crystal, symmetry, system, theory, result
CdZnGa4O8, F-43m, "-3.6% biaxial strain in the (110) plane, other dimensions held", GFN1-xTB (tight binding), energy difference ΔE with respect to the unstrained lattice 20.70 meV per atom; average in-plane stress (tensile positive) -8.371 GPa
breithauptite (nickel antimonide), -, (0001) in-plane biaxial strain of +1%, MACE-MPA-0 (machine-learned potential), energy difference ΔE with respect to the unstrained lattice 2.524 meV per atom; average in-plane stress (tensile positive) 2.247 GPa
In₃PSb₂, #139, uniaxial strain ε = +1.6% along [001], PET-OMAD-S (machine-learned potential), energy difference ΔE with respect to the unstrained lattice 1.598 meV per atom; uniaxial stress σ (positive in tension) 1.170 GPa
RbCl, Pm-3m, +2.4% uniaxial strain along [110], RPBE, energy difference ΔE with respect to the unstrained lattice 0.610 meV per atom; uniaxial stress σ (positive in tension) 0.184 GPa
indium gallium aluminum arsenide (In₂Ga₃AlAs₆), #1, (001) in-plane biaxial strain of +1.2%, PET-OMAD-S (machine-learned potential), energy difference ΔE with respect to the unstrained lattice 2.781 meV per atom; average in-plane stress (tensile positive) 1.513 GPa
KNaI2, R-3m, -3% biaxial strain in the (0001) plane, r2SCAN, energy difference ΔE with respect to the unstrained lattice 5.365 meV per atom; average in-plane stress (tensile positive) -0.770 GPa
pseudobrookite-type magnesium dititanate, -, (001) in-plane biaxial strain of -2%, PBE, energy difference ΔE with respect to the unstrained lattice 10.80 meV per atom; average in-plane stress (tensile positive) -7.477 GPa
gallium aluminum arsenide (Ga₂AlAs₃), #44, "under uniaxial strain of +1.6% in the [010] direction, other dimensions fixed", GFN1-xTB (tight binding), energy difference ΔE with respect to the unstrained lattice 1.789 meV per atom; uniaxial stress σ (positive in tension) 1.458 GPa
24R-silicon carbide, -, (0001) in-plane biaxial strain of -1.5%, Tersoff (force field), energy difference ΔE with respect to the unstrained lattice 8.893 meV per atom; average in-plane stress (tensile positive) -9.417 GPa
Janus SSeSn, -, (0001) in-plane biaxial strain of -1.5%, PBE+D3(BJ), energy difference ΔE with respect to the unstrained lattice 4.613 meV per atom; average in-plane stress (tensile positive) -2.076 GPa
ordered Ga₁.₅Al₀.₅O₃, #8, uniaxial strain ε = -1% along [001], SevenNet-0+D3(BJ) (machine-learned potential), energy difference ΔE with respect to the unstrained lattice 0.653 meV per atom; uniaxial stress σ (positive in tension) -2.041 GPa
CdMg3S2Se2, Cmm2, +0.75% biaxial strain in the (001) plane, PBEsol, energy difference ΔE with respect to the unstrained lattice 0.338 meV per atom; average in-plane stress (tensile positive) 0.319 GPa